First-principles data

[r2SCAN meta-GGA] Ca2MnS3 (Pnma): electron density of states mass = 0.78 m_e, effective density of conduction states at 300 K = 1.7e+19 per cm³, distance to the next conduction band of its spin = 0.03 eV, hole mass = 7.4 m_e, hole density of states mass = 8.6 m_e, effective density of valence states at 300 K = 6.3e+20 per cm³
[r2SCAN+rVV10] K2TlI3 (Immm): electron density of states mass = 1.6 m_e, effective density of conduction states at 300 K = 4.9e+19 per cm³, distance to the next conduction band = 0.05 eV, hole mass = 0.94 m_e, hole density of states mass = 5.0 m_e, effective density of valence states at 300 K = 2.8e+20 per cm³
[r2SCAN+rVV10] Sr2CaSbN (P4/mmm): electron density of states mass = 0.20 m_e, effective density of conduction states at 300 K = 2.2e+18 per cm³, distance to the next conduction band = 0.15 eV, hole mass = 0.38 m_e, hole density of states mass = 0.56 m_e, effective density of valence states at 300 K = 1.1e+19 per cm³
[r2SCAN+rVV10] SrSn2Se4 (Pnma): electron density of states mass = 1.5 m_e, effective density of conduction states at 300 K = 4.6e+19 per cm³, distance to the next conduction band = 0.00 eV, hole mass = 1.1 m_e, hole density of states mass = 1.2 m_e, effective density of valence states at 300 K = 3.4e+19 per cm³
[r2SCAN+rVV10] AsN4S4F5 (P2_1/m): electron density of states mass = 2.5 m_e, effective density of conduction states at 300 K = 9.7e+19 per cm³, distance to the next conduction band = 0.07 eV, hole mass = 3.1 m_e, hole density of states mass = 3.9 m_e, effective density of valence states at 300 K = 1.9e+20 per cm³
[r2SCAN+rVV10] SrYAuTe3 (P2_1/m): electron density of states mass = 0.46 m_e, effective density of conduction states at 300 K = 7.8e+18 per cm³, distance to the next conduction band = 0.26 eV, hole mass = 0.39 m_e, hole density of states mass = 0.63 m_e, effective density of valence states at 300 K = 1.3e+19 per cm³
[r2SCAN+U+rVV10] Cs2ZnMnCl6 (Fm-3m): electron density of states mass = 0.34 m_e, effective density of conduction states at 300 K = 4.9e+18 per cm³, distance to the next conduction band of its spin = 1.25 eV, hole mass = 0.77 m_e, hole density of states mass = 1.7 m_e, effective density of valence states at 300 K = 5.4e+19 per cm³
[r2SCAN+rVV10] FrNa2P (Pmmn): electron density of states mass = 0.13 m_e, effective density of conduction states at 300 K = 1.1e+18 per cm³, distance to the next conduction band = 0.84 eV, hole mass = 1.3 m_e, hole density of states mass = 2.2 m_e, effective density of valence states at 300 K = 8.4e+19 per cm³
[r2SCAN+rVV10] C17H14O7 (P-1): electron density of states mass = 7.4 m_e, effective density of conduction states at 300 K = 5.1e+20 per cm³, distance to the next conduction band = 0.04 eV, hole mass = 3.1 m_e, hole density of states mass = 2.8 m_e, effective density of valence states at 300 K = 1.2e+20 per cm³
[r2SCAN+U+rVV10] K3TiCl6 (P2_1/c): electron density of states mass = 8.5 m_e, effective density of conduction states at 300 K = 6.2e+20 per cm³, distance to the next conduction band of its spin = 0.00 eV, distance to the conduction bottom of the other spin = 0.61 eV, hole mass = 25 m_e, hole density of states mass = 7.9 m_e
[r2SCAN meta-GGA] Rb3ScF6 (Fm-3m): electron density of states mass = 0.53 m_e, effective density of conduction states at 300 K = 9.7e+18 per cm³, distance to the next conduction band = 0.90 eV, hole mass = 13 m_e, hole density of states mass = 31 m_e, effective density of valence states at 300 K = 4.3e+21 per cm³
[r2SCAN+rVV10] C20H32CdN4O6S2 (P-1): electron density of states mass = 12 m_e, effective density of conduction states at 300 K = 9.8e+20 per cm³, distance to the next conduction band = 0.62 eV, hole mass = 16 m_e, hole density of states mass = 12 m_e, effective density of valence states at 300 K = 1e+21 per cm³
[r2SCAN+rVV10] Tl2NpBr2Cl4 (C2/m): electron density of states mass = 11 m_e, effective density of conduction states at 300 K = 8.8e+20 per cm³, distance to the next conduction band of its spin = 0.01 eV, hole mass = 10 m_e, hole density of states mass = 7.0 m_e, effective density of valence states at 300 K = 4.7e+20 per cm³
[r2SCAN meta-GGA] AuInO2 (P6_3/mmc): electron density of states mass = 0.41 m_e, effective density of conduction states at 300 K = 6.5e+18 per cm³, distance to the next conduction band = 0.85 eV, hole mass = 0.78 m_e, hole density of states mass = 4.3 m_e, effective density of valence states at 300 K = 2.2e+20 per cm³
[r2SCAN+U] Na3VP3O9N (P213): electron density of states mass = 27 m_e, effective density of conduction states at 300 K = 3.6e+21 per cm³, distance to the next conduction band of its spin = 0.00 eV, distance to the conduction bottom of the other spin = 1.22 eV, hole mass = 15 m_e, hole density of states mass = 8.7 m_e
[r2SCAN+rVV10] KPuI6 (R-3): electron density of states mass = 6.2 m_e, effective density of conduction states at 300 K = 3.8e+20 per cm³, distance to the next conduction band of its spin = 0.00 eV, hole mass = 7.7 m_e, hole density of states mass = 9.8 m_e, effective density of valence states at 300 K = 7.7e+20 per cm³
[r2SCAN+rVV10] K3ZnBr5 (I4/mcm): electron density of states mass = 0.40 m_e, effective density of conduction states at 300 K = 6.4e+18 per cm³, distance to the next conduction band = 1.14 eV, hole mass = 2.7 m_e, hole density of states mass = 2.3 m_e, effective density of valence states at 300 K = 8.5e+19 per cm³
[r2SCAN meta-GGA] K5H3S5O14 (C2/m): electron density of states mass = 6.4 m_e, effective density of conduction states at 300 K = 4.1e+20 per cm³, distance to the next conduction band = 0.03 eV, hole density of states mass = 19 m_e, effective density of valence states at 300 K = 2.1e+21 per cm³, distance to the next valence band = 0.00 eV
[r2SCAN meta-GGA] Ca4Cu5O10 (Cmme): electron density of states mass = 3.4 m_e, effective density of conduction states at 300 K = 1.6e+20 per cm³, distance to the next conduction band of its spin = 0.00 eV, hole mass = 3.3 m_e, hole density of states mass = 7.8 m_e, effective density of valence states at 300 K = 5.4e+20 per cm³
[r2SCAN+rVV10] Cs4Au6S5 (P31m): electron density of states mass = 1.1 m_e, effective density of conduction states at 300 K = 2.9e+19 per cm³, distance to the next conduction band = 0.39 eV, hole mass = 5.8 m_e, hole density of states mass = 7.6 m_e, effective density of valence states at 300 K = 5.3e+20 per cm³
[r2SCAN meta-GGA] K2Li12Te7 (P-3): electron density of states mass = 2.2 m_e, effective density of conduction states at 300 K = 7.9e+19 per cm³, distance to the next conduction band = 0.11 eV, hole mass = 0.96 m_e, hole density of states mass = 2.7 m_e, effective density of valence states at 300 K = 1.1e+20 per cm³
[r2SCAN+rVV10] LiBiO2 (P4/nmm): electron density of states mass = 0.88 m_e, effective density of conduction states at 300 K = 2.1e+19 per cm³, distance to the next conduction band = 0.00 eV, hole mass = 0.39 m_e, hole density of states mass = 2.7 m_e, effective density of valence states at 300 K = 1.1e+20 per cm³
[r2SCAN+U] Ca6Co5O15 (C2): electron density of states mass = 8.7 m_e, effective density of conduction states at 300 K = 6.4e+20 per cm³, distance to the next conduction band of its spin = 0.00 eV, distance to the conduction bottom of the other spin = 0.24 eV, hole mass = 18 m_e, hole density of states mass = 16 m_e
[r2SCAN meta-GGA] Na3Y2InO6 (C2/m): electron density of states mass = 0.43 m_e, effective density of conduction states at 300 K = 7.2e+18 per cm³, distance to the next conduction band = 2.61 eV, hole mass = 4.5 m_e, hole density of states mass = 5.2 m_e, effective density of valence states at 300 K = 3e+20 per cm³